DFT results

formula, space group, system, method, remark, result, experiment
Mg3N2, R3m, -, r²SCAN, -, enthalpy of formation -0.82 eV per atom, "Mg3N2 (Ia-3): formation enthalpy = -461.1 kJ/mol, or -0.9558 eV/atom (298 K)"
InSb, -, -, r²SCAN, -, net magnetic moment μ 0.00 μB/atom, -
Bi3Ni2O14Sb3, #5, -, r²SCAN+U, -, enthalpy of formation -1.53 eV per atom, -
AlVO4, C2/m, -, r²SCANh, -, theoretical minimum direct energy gap 3.68 eV; theoretical density 3.73 g/cc; formation energy with respect to competing phases 13 meV per atom, -
CrF6Ga, #148, temperature: 300, HSE, without scattering by spins, "largest principal value of the lattice thermal conductivity tensor at room temperature (HSE06, phonon BTE) 11.12 W/(m·K); isotopically pure mean κL at room temperature (HSE06, BTE) 8.74 W/(m·K); κL along a at room temperature (HSE06, BTE) 7.52 W/(m·K); κL along b at room temperature (BTE, HSE06) 7.52 W/(m·K); HSE06 lattice thermal conductivity κ_lat in the c direction at room temperature from the phonon Boltzmann equation 11.12 W/(m·K)", -
WRe2N, P3m1, -, r²SCAN, with spin-orbit coupling, formation energy with respect to competing phases 75 meV per atom, -
AsInTe, #62, -, rev-vdW-DF2, -, V/N 30.2 Å3/atom, -
ordered Mg0.2Zn0.8Te, #156, -, G0W0 with spin-orbit coupling, -, theoretical electronic band gap 2.36 eV, -
wolframite-type O4ScTa, -, NM calculation, r²SCAN+U, -, theoretical density 6.89 g/cc, -
Zr2Ni2InBi, I-42d, -, r²SCAN+rVV10, -, shear elastic modulus 73 GPa; Young's modulus E 183 GPa, -
Sc2Se4Sr, #10, -, r²SCAN+rVV10, -, shear elastic modulus 32 GPa; Young's modulus E 79 GPa, -
BaGaLaO6Ti, #216, -, r²SCANh, -, net magnetic moment μ 0.00 μB/atom, -
SSe2, #14, "temperature: 900, bands: hse06, carriers: electrons, doping: 19", r²SCAN's bands fitted to HSE06's (with spin-orbit coupling), -, "energy gap Eg of the band structure used, at the HSE06+SOC level 2.60 eV", -
ordered WIrIn0.5Ga0.5, #115, -, r²SCAN, -, shear elastic modulus 78.7 GPa; Young's modulus E 211 GPa, -
K3O4V(210) surface, #62, -, r²SCAN+rVV10, -, surface energy σ 0.45 J/m^2, -
As8Ga9N, #1, -, r²SCAN+rVV10, -, net magnetic moment μ 0.00 μB/atom, -